Crystal, Symmetry, Functional, Spectral extent of optical hyperbolicity [eV], Average interband ε₂ between 800 and 2500 nm
SrAg₂Ga₂, "I4/mmm, tetragonal", DFT-r2SCAN, 0.00, 33